DFT results

the aqueous oxidation of the Si-Sb bond of SiH2(OH)-SbH2 (a cluster model of antimony-doped silicon) by H2O2 (3 further explicit waters, etchant at 1 mol/L, multistep oxidation) was studied in ωB97M-V/C-PCM//B3LYP-D4 (remark: this method missed its lab check; in ωB97M-V/SMD it lies below a neighboring minimum, so is no barrier from that side), where its Gibbs free energy of the first transition state (Si-O bond formation and H transfer) relative to the separated reactants at 25 °C equals 80.2 kJ mol⁻¹.
HF₂⁻-induced Si–Si cleavage of SiH₂F-SiH₃ in water (cluster model for Si) (1 M etchant, 3 more waters treated explicitly, associative channel) was studied in DLPNO-CCSD(T)/CBS//B3LYP-D4 plus ωB97M-V/SMD solvation (remark: this method missed its lab check; no saddle was found, so a constrained structure stands in for it), where its G(TS1) − G(separated reactants) for Si–F formation at 25 °C equals 32.5 kJ mol⁻¹.
aqueous Nb-O scission with H₂O₂ as the etching species (no O-O cleavage, NbO(OH)₂-ONbO(OH)₂ cluster for Nb₂O₅) (3 extra explicit H2O, [etchant] = 1 M, incoming ligand coordinates to the metal first) was studied in ωB97M-V/C-PCM//B3LYP-D4 (remark: this method missed its lab check; in ωB97M-V/SMD it lies below a neighboring minimum, so is no barrier from that side; includes the metal's uptake of water; the metal may hold too few waters; forms with a further bridge, which can be much lower, were left out), where its G(TS1) − G(separated reactants) for Nb–O formation at 25 °C equals -26.0 kJ mol⁻¹ and its ΔG(TS3) vs. separated reactants (Nb–O formation, H transfer, 25 °C) equals -48.2 kJ mol⁻¹.
the aqueous-phase attack of the HF₂⁻ ion that cleaves the Si–N bond of SiF₃-N(SiH₃)₂ (a cluster representing silicon nitride) (1 M etchant, 3 more waters treated explicitly, associative channel) was studied in r2SCAN-D4/SMD//B3LYP-D4 (remark: this method missed its lab check; in ωB97M-V/SMD it lies below a neighboring minimum, so is no barrier from that side), where its Gibbs free energy of the first transition state (Si-F bond formation and H transfer) relative to the separated reactants at 25 °C equals 21.4 kJ mol⁻¹.
Within ωB97M-V/C-PCM//B3LYP-D4, neutral hydrolysis of the Si–C bond of the SiC or SiCO model cluster Si(OH)₃-CH(SiH₃)₂ in water (neat H₂O, associative path, 3 added explicit H₂O) (remark: this method missed its lab check; in ωB97M-V/SMD it lies below a neighboring minimum, so is no barrier from that side) is found to have a G_rel of the 1st TS (Si–O formation with 2-fold H transfer, 25 °C, separated reactants as reference) of 107.2 kJ mol⁻¹.
H₂O₂-mediated oxidation of the silicon model compound Si(SiH₃)(OH)₂–H at the Si–H bond in aqueous solution (microsolvated by 3 additional H2O, c(etchant) = 1 mol/L, oxidation in multiple steps) was studied in DLPNO-CCSD(T)/CBS//B3LYP-D4 plus ωB97M-V/SMD solvation (remark: this method missed its lab check; in ωB97M-V/SMD it lies below a neighboring minimum, so is no barrier from that side), where its Gibbs free energy of the first transition state (Si-O bond formation and H transfer) relative to the separated reactants at 25 °C equals 76.6 kJ mol⁻¹.
the aqueous cleavage of the Si-C bond of Si(OH)F2-CH3 (a cluster model of a low-k organosilicate) by acid hydrolysis with H3O⁺ (3 further explicit waters, etchant at 1 mol/L, associative path) was studied in ωB97M-V/C-PCM//B3LYP-D4 (remark: this method missed its lab check; in ωB97M-V/SMD it lies below a neighboring minimum, so is no barrier from that side; probably too high, as the hydronium must stay beside the bond), where its Gibbs free energy of the first transition state (Si-O bond formation and H transfer) relative to the separated reactants at 25 °C equals 73.4 kJ mol⁻¹.
HF-mediated B–O bond cleavage of [BF₂(OH)-OH]⁻ in water (3 additional explicit water molecules, 1 M etchant, dissociative pathway) was studied in ωB97M-V/C-PCM//B3LYP-D4 (remark: this method missed its lab check; no saddle was found, so a constrained structure stands in for it), where its Gibbs energy of the first transition state relative to the separated reactants (B-O breaks, 25 °C) equals 46.9 kJ/mol and its G(TS2) − ΣG(isolated reactants) for the B–F bond-forming step at 25 °C equals 60.0 kJ mol⁻¹.
Within ωB97M-V/SMD//B3LYP-D4, the breaking of the Si-Si bond by HF in aqueous solution (SiGe modeled as the cluster SiH(GeH₃)(SiH₃)-SiH₃) (1 M etchant, 3 more waters treated explicitly, associative channel) (remark: this method missed its lab check; in ωB97M-V/SMD it lies below a neighboring minimum, so is no barrier from that side) is found to have a G_rel of the 1st TS (Si–F formation with 2-fold H transfer, 25 °C, separated reactants as reference) of 79.9 kJ mol⁻¹.
Within r2SCAN-D4/SMD//B3LYP-D4, Ge–H bond breaking by F⁻ attack on Ge(SiH₃)F₂-H in water (cluster model for SiGe) (1 M etchant, 3 more waters treated explicitly, associative channel) (remark: this method missed its lab check; no saddle was found, so a constrained structure stands in for it; in ωB97M-V/SMD it lies below a neighboring minimum, so is no barrier from that side) is found to have a G(TS1) − G(separated reactants) for Ge–F formation at 25 °C of 28.7 kJ mol⁻¹.
Ge–H bond cleavage in the germanium cluster model Ge(GeH₃)₂F-H by HF₂⁻ in aqueous solution (1 M etchant, 3 more waters treated explicitly, associative channel) was studied in r2SCAN-D4/SMD//B3LYP-D4 (remark: this method missed its lab check; no saddle was found, so a constrained structure stands in for it), where its G(TS1) − G(separated reactants) for Ge–F formation at 25 °C equals 32.9 kJ mol⁻¹.
aqueous-phase hydrolytic Si–Cl bond scission facilitated by HF in the SiH(SiH₃)₂–Cl cluster representing a halogen-etched Si surface (1 M etchant, 3 more waters treated explicitly, associative channel) was studied in PBE0-D3(BJ)/SMD//B3LYP-D4 (remark: this method missed its lab check; no saddle was found, so a constrained structure stands in for it), where its G(TS1) − G(separated reactants) for Si–O formation at 25 °C equals 38.9 kJ mol⁻¹.
the silicon nitride wet-etch step in which water, aided by NH₃, cleaves the Si-N bond of the model cluster Si(NH₂)₃-NH₂ in aqueous solution (1 M etchant, 3 more waters treated explicitly, associative channel) was studied in r2SCAN-D4/SMD//B3LYP-D4 (remark: this method missed its lab check; in ωB97M-V/SMD it lies below a neighboring minimum, so is no barrier from that side), where its Gibbs free energy of the first transition state (Si-O bond formation and H transfer) relative to the separated reactants at 25 °C equals 47.0 kJ mol⁻¹ and its ΔG(separated reactants → TS2) at 25 °C (H transfer) equals 45.9 kJ mol⁻¹.
Within ωB97M-V/SMD//B3LYP-D4, the aqueous-phase reaction of NH₂O⁻ with Ge(GeH₃)(OH)₂-GeH₃ (Ge cluster model) that breaks the Ge-Ge bond (1 M etchant, 3 more waters treated explicitly, associative channel) (remark: this method missed its lab check; no saddle was found, so a constrained structure stands in for it) is found to have a G(TS1) − G(separated reactants) for Ge–O formation at 25 °C of 19.2 kJ mol⁻¹.
the aqueous cleavage of the B-O bond of B(OH)2-OH by H2O2 (keeping its O-O bond) (1 M etchant, 3 more waters treated explicitly, associative channel) was studied in PBE0-D3(BJ)/SMD//B3LYP-D4 (remark: this method missed its lab check; in ωB97M-V/SMD it lies below a neighboring minimum, so is no barrier from that side), where its Gibbs free energy of the first transition state (B-O bond formation and H transfer) relative to the separated reactants at 25 °C equals 56.2 kJ mol⁻¹ and its ΔG(separated reactants → TS2) at 25 °C (H transfer) equals 48.7 kJ mol⁻¹.
the aqueous oxidation of the Si-C bond of Si(OH)3-CH2SiH3 (a cluster model of SiC or SiCO) by H2O2 (microsolvated by 3 additional H2O, c(etchant) = 1 mol/L, oxidation in multiple steps) was studied in PBE0-D3(BJ)/SMD//B3LYP-D4 (remark: this method missed its lab check; in ωB97M-V/SMD it lies below a neighboring minimum, so is no barrier from that side), where its G_rel of the 1st TS (Si–O formation with 2-fold H transfer, 25 °C, separated reactants as reference) equals 90.2 kJ mol⁻¹.